Within r2SCAN+rVV10, PbSnS2 (space group No. 11) is found to have a shear modulus of 20 GPa and a Young's modulus of 50 GPa.

Ti4MoSe4 (space group No. 87) was studied in r²SCAN, where its shear modulus equals 57 GPa and its Young's modulus equals 143 GPa.

NiZnGa (space group No. 131) was studied in r²SCAN, where its shear modulus equals 57 GPa and its Young's modulus equals 148 GPa.

PbMn2O6 (space group P-31m) was studied in r²SCAN, where its shear modulus equals 90 GPa and its Young's modulus equals 231 GPa.

CoAsS (space group No. 31) was studied in r²SCAN, where its shear modulus equals 110 GPa and its Young's modulus equals 262 GPa.

TlPd2Te3 (space group P-3m1) was studied in r²SCAN, where its shear modulus equals 14 GPa and its Young's modulus equals 35 GPa.

Within r²SCAN, CaTb2S4 (space group No. 227) is found to have a shear modulus of 16 GPa and a Young's modulus of 45 GPa.

pyrite-type MgTe2 was studied in r2SCAN+rVV10, where its shear modulus equals 26 GPa and its Young's modulus equals 66 GPa.

Within r²SCAN, Ca2BiMnO6 (space group No. 14) is found to have a shear modulus of 70 GPa and a Young's modulus of 181 GPa.

Within r2SCAN+rVV10, SrHgSn (space group P63/mmc) is found to have a shear modulus of 26 GPa and a Young's modulus of 64 GPa.

Sr2AlO4 (space group No. 139) was studied in r²SCAN, where its shear modulus equals 64 GPa and its Young's modulus equals 164 GPa.

Within r²SCAN, Sr3LaFe2Ta2O12 (space group No. 1) is found to have a shear modulus of 75 GPa and a Young's modulus of 195 GPa.

Bi6IrO12 (space group No. 148) was studied in GGA-PBEsol, where its shear modulus equals 32 GPa and its Young's modulus equals 88 GPa.

Within r²SCAN, YNiRh2Si2 (space group Imma) is found to have a shear modulus of 97 GPa and a Young's modulus of 247 GPa.

β-HfF4 was studied in r²SCAN, where its shear modulus equals 87 GPa and its Young's modulus equals 218 GPa.

zeta-Fe2N-type W2C was studied in GGA-PBEsol, where its shear modulus equals 180 GPa and its Young's modulus equals 462 GPa. When W2C (phase not stated) is measured, the Young's modulus is 420 GPa (293 K).